{"compound": "PPdS (001) surface", "space_group": "P2_13", "system": "t_film = 8.7 Å", "method": "rMS-RPBEl", "vacuum work function [eV]": 5.08}
{"compound": "AgCu5Zn4 (110) surface", "space_group": "P4/mmm", "system": "t_film = 6.2 Å", "method": "GAM", "remark": "doubtful: the cells may differ in a second way, such as a distortion that only some of them made, so their differences needn't come from the stated change", "vacuum work function [eV]": 4.39}
{"compound": "O4TiV (001) surface", "space_group": "C2/m", "system": "t_film = 18.5 Å", "method": "GGA-PBEsol", "vacuum work function [eV]": 5.50}
{"compound": "Fe2Pd8Ag", "system": "(100) film, about 13 Å thick (on the ordered crystal's own axes), with Ni for the outermost Fe", "method": "r²SCAN", "vacuum work function [eV]": 4.72}
{"compound": "Al3CoNiRh (110) surface", "space_group": "P4mm", "system": "t_film = 6.2 Å", "method": "BEEF-vdW", "vacuum work function [eV]": 4.98}
{"compound": "ordered InP0.4Sb0.6", "system": "film, in (010) orientation,, ~9 Å thick, indexed on the ordered crystal's axes, outermost In replaced by Ga", "method": "r²SCAN", "vacuum work function [eV]": 4.81}
{"compound": "InRh2Y3 (110) surface", "space_group": "P4/mmm", "system": "t_film = 9.5 Å", "method": "GGA-PBEsol", "vacuum work function [eV]": 3.52}
{"compound": "Ni2P2Sc (100) surface", "space_group": "I4/mmm", "system": "t_film = 3.7 Å", "method": "r²SCAN", "vacuum work function [eV]": 4.22}
{"compound": "BaBi2Mn2 (100) surface", "space_group": "I4/mmm", "system": "t_film = 4.5 Å", "method": "GGA-PBEsol", "remark": "not the ground state; doubtful", "vacuum work function [eV]": 3.82}
{"compound": "TeTi2 (101) surface", "space_group": "I4/mmm", "system": "t_film = 13.0 Å", "method": "HISS", "vacuum work function [eV]": 2.46}
{"compound": "ScW (001) surface", "space_group": "P4/nmm", "system": "t_film = 22.5 Å", "method": "r²SCAN+SOC", "vacuum work function [eV]": 2.99}
{"compound": "L21 CuNi2Sb (110) surface", "system": "t_film = 8.3 Å", "method": "MS-B86bl", "vacuum work function [eV]": 4.52}
{"compound": "SiTi (100) surface", "space_group": "Cmmm", "system": "t_film = 12.6 Å", "method": "r²SCAN", "vacuum work function [eV]": 3.84}
{"compound": "CaGaSiZn2 (100) surface", "space_group": "I-4m2", "system": "t_film = 6.0 Å", "method": "GGA-PBEsol", "vacuum work function [eV]": 3.96}
{"compound": "CuGa2Te4 (101) surface", "space_group": "I-42m", "system": "t_film = 5.2 Å", "method": "vdW-DF-cx", "remark": "doubtful", "vacuum work function [eV]": 5.10}
{"compound": "MgAg3In3", "space_group": "R-3", "system": "(0001) surface, 11.1 Å film", "method": "HSE06", "vacuum work function [eV]": 4.13}
{"compound": "S2Sc3Se (001) surface", "space_group": "Immm", "system": "t_film = 5.6 Å", "method": "LDA", "vacuum work function [eV]": 3.15}
{"compound": "Pd2Si (100) surface", "space_group": "P4/nmm", "system": "t_film = 7.4 Å", "method": "GGA-PBEsol", "vacuum work function [eV]": 4.63, "experiment": "Pd2Si (P-62m): work function 5.1 eV (approximate mid-value of reported values)"}
{"compound": "CGaHf2 (11-20) surface", "space_group": "P6_3/mmc", "system": "t_film = 6.5 Å", "method": "GGA-PBEsol", "vacuum work function [eV]": 3.29}
{"compound": "InIr4Sc5 (110) surface", "space_group": "P4/mmm", "system": "t_film = 8.8 Å", "method": "LAK", "vacuum work function [eV]": 3.96}
{"compound": "MoIr8", "space_group": "I4/mmm", "system": "(100) surface, 4.1 Å film", "method": "HSE06", "vacuum work function [eV]": 4.55}
{"compound": "MgRu2Ta (110) surface", "space_group": "Fm-3m", "system": "t_film = 8.8 Å", "method": "LDA", "vacuum work function [eV]": 4.71}
{"compound": "GaSc5Te4 (100) surface", "space_group": "I4/m", "system": "t_film = 9.1 Å", "method": "LDA", "remark": "doubtful", "vacuum work function [eV]": 3.42}
{"compound": "Ni6In2C", "space_group": "Fm-3m", "system": "(111) surface, 4.3 Å film", "method": "LDA", "vacuum work function [eV]": 5.08}
{"compound": "CuPt2Y (100) surface", "space_group": "I4/mmm", "system": "t_film = 4.1 Å", "method": "GGA-PBEsol", "vacuum work function [eV]": 3.82}
{"compound": "BiKTe2 (10-10) surface", "space_group": "R-3m", "system": "t_film = 3.9 Å", "method": "GGA-PBEsol", "vacuum work function [eV]": 4.21}
{"compound": "Pt5Ag6", "space_group": "C2/m", "system": "(001) surface, 13.3 Å film", "method": "HSE12", "vacuum work function [eV]": 4.71}
{"compound": "In2Mg (10-10) surface", "space_group": "P-62m", "system": "t_film = 14.5 Å", "method": "GGA-PBEsol", "vacuum work function [eV]": 3.77}
{"compound": "Ba4Ag2N", "space_group": "P21/m", "system": "(010) surface, 11.5 Å film", "method": "GGA-PBEsol", "remark": "doubtful: the cells may differ in a second way, such as a distortion that only some of them made, so their differences needn't come from the stated change", "vacuum work function [eV]": 2.14}
{"compound": "B1 AsIn (001) surface", "system": "t_film = 11.3 Å", "method": "r²SCAN+SOC", "vacuum work function [eV]": 4.66, "experiment": "AsIn (F-43m): work function 4.55 eV (300 K, photoelectric emission)"}
{"compound": "Au3Ag6In2", "space_group": "C2/m", "system": "(100) surface, 8.7 Å film", "method": "HSE06", "vacuum work function [eV]": 4.19}
{"compound": "AuBi2Cu3Sn2 (11-20) surface", "space_group": "P3m1", "system": "t_film = 6.4 Å", "method": "HSE06", "vacuum work function [eV]": 4.31}